First-principles data

- Ga5P3Sb2 (space group Imm2), (100) surface, 8.1 Å film: GGA-PBEsol surface energy σ 0.65 J/m^2
- TaNb2C3 (space group P4/nmm), (100) surface, 6.3 Å film: GGA-PBEsol surface energy σ 3.48 J/m^2